Formula  Symmetry  Theory  Remark  Result
CsOCN  Ima2  DFT-r2SCAN  -  bulk modulus K 19 GPa
hexagonal La(0001) grown on hexagonal Ti5Si3(0001)  -  r²SCAN+rVV10  -  work of separation W_sep 2.60 J m⁻²; shortest interatomic distance across the interface 2.83 Å; ΔΦ (La relative to Ti5Si3) -1.05 eV
a-HfO2 with an Au3Sr overlayer  -  DFT-r2SCAN  a learned potential made the glass  Φ_m,vac (separated metal slab) 2.58 eV; work per unit area to separate the interface without relaxation 1.83 J m⁻²
orthorhombic As2O5(101) grown on rhombohedral ZnTiO3(0001)  -  r²SCAN+rVV10 with HSE06 band edges  -  band offset VBM(As2O5) − VBM(ZnTiO3) -0.247 eV; band offset CBM(As2O5) − CBM(ZnTiO3) -1.22 eV
Sn5O2(PO4)2  P-1  DFT-HSE06  -  computed band-gap energy 3.54 eV
hexagonal MoTe2(0001) grown on zircon-type GdVO4(100)  -  r²SCAN+rVV10  -  work of separation W_sep 0.391 J m⁻²; shortest interatomic distance across the interface 3.10 Å; dipole-induced potential shift at the interface -0.129 eV
Pnma SrH2(011) on Fm-3m SrS(100)  -  r²SCAN+rVV10  -  work of separation W_sep 0.617 J m⁻²; shortest interatomic distance across the interface 2.46 Å; dipole-induced potential shift at the interface 0.110 eV
InOCl on PdSe2  -  r²SCAN+rVV10  -  interlayer binding energy per unit area 9.57 meV/Å^2; van der Waals gap 3.28 Å; interface dipole (ID) -0.0419 eV
fcc Ag(111) grown on hexagonal Re(0001)  -  r²SCAN+rVV10  -  work of separation W_sep 3.27 J m⁻²; shortest interatomic distance across the interface 2.91 Å; ΔΦ (Ag relative to Re) -0.355 eV
fcc Al(100) grown on tetragonal InGaAs2(100) [zincblende (110)], lattice match 3  -  r²SCAN+rVV10  this method failed a lab check: work of separation  work of separation W_sep 1.04 J m⁻²
rhombohedral BaTiO3(11-20) grown on cubic CoCr2O4(110)  -  r²SCAN+rVV10 with HSE06 band edges  -  band offset VBM(BaTiO3) − VBM(CoCr2O4) -1.35 eV; band offset CBM(BaTiO3) − CBM(CoCr2O4) -1.54 eV
orthorhombic Ca3SiO(001) grown on cubic InSb(110)  -  r²SCAN+rVV10  -  work of separation W_sep 1.25 J m⁻²; shortest interatomic distance across the interface 2.77 Å; dipole-induced potential shift at the interface -2.16 eV
bcc Ta(110) grown on tetragonal ZrO2(101), lattice match 2  -  r²SCAN+rVV10  -  shortest interatomic distance across the interface 2.08 Å; dipole-induced potential shift at the interface 0.986 eV
Fm-3m GeTe(100) on P-3m1 CaZn2As2(0001), fit 2  -  r²SCAN+rVV10  -  work of separation W_sep 0.533 J m⁻²; shortest interatomic distance across the interface 2.75 Å; dipole-induced potential shift at the interface -0.0101 eV
I4/mmm Tb2O2Te(103) on R3m GeTe(11-20)  -  r²SCAN+rVV10 with HSE06 band edges  4f levels left out  band offset VBM(Tb2O2Te) − VBM(GeTe) -0.662 eV; band offset CBM(Tb2O2Te) − CBM(GeTe) 0.397 eV
GaS/W0.5Mo0.5Se2 vdW heterojunction  -  r²SCAN+rVV10  -  interlayer binding energy per unit area 14.8 meV/Å^2; van der Waals gap 3.52 Å; interface dipole (ID) -0.0269 eV
Ca4N2S  Pnma  an estimate of the branch point (r²SCAN+rVV10)  -  branch-point energy relative to the valence band maximum 1.27 eV
bcc V(110) grown on monoclinic As2Te3(001)  -  r²SCAN+rVV10  this method failed a lab check: work of separation  work of separation W_sep 3.00 J m⁻²
GaAs/Al0.125Ga0.875As0.8125Sb0.1875 heterojunction, coherently strained to (001)-oriented GaAs  -  HSE06 + SOC  -  band offset CBM(Al0.125Ga0.875As0.8125Sb0.1875) − CBM(GaAs) 0.120 eV; band offset VBM(GaAs) − VBM(Al0.125Ga0.875As0.8125Sb0.1875) -0.223 eV; computed band gap E_g of GaAs 1.30 eV; computed band gap E_g of Al0.125Ga0.875As0.8125Sb0.1875 1.20 eV
tetragonal HfSiS(001) grown on orthorhombic AlInN2(100) [wurtzite (11-20)]  -  r²SCAN+rVV10  this method failed a lab check: work of separation  work of separation W_sep 0.489 J m⁻²
ZnO/Zn0.875Mg0.125O heterojunction, coherently strained to (0001)-oriented In0.3125Al0.6875N  -  HSE06 + SOC  -  band offset CBM(Mg0.125Zn0.875O) − CBM(ZnO) 0.170 eV; computed band gap E_g of ZnO 2.47 eV; computed band gap E_g of Zn0.875Mg0.125O 2.74 eV
fcc Pt(100) grown on tetragonal LaCuOSe(102)  -  r²SCAN+rVV10  this method failed a lab check: work of separation  work of separation W_sep 2.07 J m⁻²
monoclinic Ga2O3(100) grown on cubic ZnGa2O4(100)  -  r²SCAN+rVV10 with HSE06 band edges  -  band offset VBM(Ga2O3) − VBM(ZnGa2O4) 2.01 eV; band offset CBM(Ga2O3) − CBM(ZnGa2O4) 1.76 eV
CaFe2O4-type SrY2O4(001) grown on cubic TlBr(110)  -  r²SCAN+rVV10  -  work of separation W_sep 0.673 J m⁻²; shortest interatomic distance across the interface 2.41 Å; dipole-induced potential shift at the interface -0.575 eV
fcc Au(111)/cubic K2O(111) interface  -  r²SCAN+rVV10 with HSE06 band edges  this method failed a lab check: a barrier's change between two metals on one substrate  n-type SBH 2.57 eV; p-type SBH 0.644 eV
Ibam SiS2(100) on P63mc BeO(0001)A  -  r²SCAN+rVV10 with HSE06 band edges  -  band offset VBM(SiS2) − VBM(BeO) 3.69 eV; band offset CBM(SiS2) − CBM(BeO) -2.03 eV
rhombohedral Sb(0001)/cubic BP(111)B interface  -  r²SCAN+rVV10 with HSE06 band edges  this method failed a lab check: a barrier's change between two metals on one substrate  n-type SBH 1.41 eV; p-type SBH 0.536 eV
SnSe monolayer in contact with W(111)  -  r²SCAN+rVV10  the sheet didn't stay whole  energy per unit area to separate the interface into unrelaxed slabs 4.01 J m⁻²; equilibrium interlayer distance d_eq 1.71 Å; WF of the contact 4.23 eV; vacuum level change (sheet-covered minus bare surface) 0.294 eV
fcc Ag(100)/monoclinic SrBi2O4(100) interface  -  r²SCAN+rVV10 with HSE06 band edges  this method failed a lab check: a barrier's change between two metals on one substrate  n-type SBH 1.13 eV; p-type SBH 2.40 eV
cubic NbO(100) grown on cubic NiAl(110)  -  r²SCAN+rVV10  -  work of separation W_sep 3.33 J m⁻²; shortest interatomic distance across the interface 2.44 Å; ΔΦ (NbO relative to NiAl) -1.76 eV
fluorine in copper at 750 K  -  DFT-r2SCAN  -  Gibbs energy of GB segregation -0.896 eV; GB segregation energy at the energetically preferred site -1.23 eV; solute relaxation volume 0.606 Å^3
R-3m CuCrO2(01-12) on I-42d ZnSiAs2(101)  -  r²SCAN+rVV10 with HSE06 band edges  -  band offset VBM(CuCrO2) − VBM(ZnSiAs2) -1.20 eV; band offset CBM(CuCrO2) − CBM(ZnSiAs2) 0.362 eV